{"compound": "HfGeF6", "space_group": "Fm-3m", "method": "r2SCAN0", "heat of formation [eV per atom]": -3.33}